Calculated properties

formula & symmetry & system & theory & remark & calculated smallest direct gap [eV] & measured \\
\hline
InAlO$_3$ & R3c & -1% (0001) biaxial strain & PBEsol & - & 2.298 & - \\
InAl$_5$N$_6$ & P3m1 & shear strain of +1.8% between the [1$\bar{1}$00] and [11$\bar{2}$0] directions & PBEsol & - & 1.378 & - \\
LiAlO$_2$ & P3m1 & - & GW (G0W0 from PBE) & - & 4.322 & - \\
ordered In$_{0.5}$Ga$_{0.5}$As & P3m1 & - & PBE0 & doubtful: the run may have ended in a false, metastable or unconverged electronic or spin state & 0.455 & In0.5Ga0.5As (alloy, F-43m): band gap 0.75 eV \\
SrTiO$_3$ & P4mm & - & PBE0 & - & 4.597 & SrTiO3 (cubic perovskite): smallest direct gap 3.75 eV (Γ-Γ) \\
AsI3 & R-3 & +1% uniaxial strain along [1-100] & PBE0@PBE & - & 3.551 & - \\
Cd3HgS4 & Pm & - & PBE & - & 0.622 & - \\
GaN & - & at a pressure of 7.5 GPa & PBE & - & 1.981 & GaN (P63mc) at ambient pressure: band gap 3.4 eV (bulk) \\
ordered WSe$_{0.5}$Te$_{1.5}$ & P3m1 & at a pressure of 6 GPa & PBE+D3(BJ) & - & 0.884 & - \\
Zn2ZrTiO6 & C2/m & -1% biaxial strain in the (001) plane & HSEsol & - & 4.056 & - \\
double perovskite Ba$_2$LuNbO$_6$ & - & - & PBEsol & - & 2.941 & - \\
ordered AlSe$_{0.75}$S$_{0.25}$ & P3m1 & - & HSE06 & - & 3.069 & - \\
TiGeSiO$_6$ & P2 & -3% equibiaxial strain in (001), other strain components zero & HSE06 & - & 6.413 & - \\
rhombohedral double perovskite Ba$_2$BiSbO$_6$ & - & -0.8% (10$\bar{1}$0) biaxial strain & PBEsol & - & 2.712 & - \\
Sc2Se2Te & I-4m2 & - & GW (G0W0 from PBE) & doubtful: the step to a band edge, which was taken from another method's bands, may not hold here & 1.231 & - \\
ZnO & - & -0.75% (0001) biaxial strain & PBEsol & - & 0.711 & unstrained ZnO (wurtzite, P63mc): band gap 3.2 eV \\
MgZnGaAl$_3$O$_8$ & R3m & +0.8% (0001) biaxial strain & PBE & - & 3.905 & - \\
PbSi$_2$N$_4$ & Pm & at a pressure of 10 GPa & AM05 & - & 0.708 & - \\
GeF$_2$ & P2$_1$2$_1$2$_1$ & -1.5% (100) biaxial strain & HSE06@PBE & - & 5.610 & - \\
GeSi$_2$O$_6$ & C222 & uniaxial strain ε = +3% along [001] & HSE06@PBE & - & 6.469 & - \\
CdZnSeTe & R3m & -1.6% (0001) biaxial strain & HSE06@PBE & - & 1.375 & - \\
MnF$_2$ & P4$_2$/mnm & with the lattice vectors of NiF$_2$ & PBEsol & - & 1.825 & unstrained MnF2 (rutile, P42/mnm): band gap 9.0 eV \\
Sc$_2$AlN$_3$ & P$\bar{3}$m1 & - & PBEsol & - & 1.799 & - \\
Zr$_3$Si$_5$C$_8$ & P3m1 & uniaxial strain ε = +1% along [0001] & HSE06 & - & 1.512 & - \\
ordered Ga$_{0.5}$Al$_{0.5}$N & P3m1 & uniaxial strain ε = +2% along [11$\bar{2}$0] & WC & - & 2.740 & - \\
ZrSSe & - & two-dimensional crystal & HSE06 & - & 2.045 & - \\
Pb$_2$ZrHfO$_6$ & P4mm & - & HSE06 & - & 3.718 & - \\
ordered WS$_{1.5}$Te$_{0.5}$ & P3m1 & uniaxial strain ε = +1% along [1$\bar{1}$00] & r2SCAN & - & 1.005 & - \\
ordered Hf$_{0.5}$Zr$_{0.5}$O$_2$ & P2$_1$/c & +1.5% (001) biaxial strain & WC & - & 3.469 & - \\
SnSe$_2$ & - & two-dimensional crystal, both in-plane lattice constants changed by +1.2% & HSE06@PBE & - & 1.737 & - \\
ordered Sn$_{0.5}$Ge$_{0.5}$O$_2$ & P2$_1$/c & -1% (001) biaxial strain & GLLB-SC & - & 3.119 & - \\
SrTi2GeO6 & P4/mmm & on the lattice of SrTi2SnO6 & HSE06 & - & 3.576 & - \\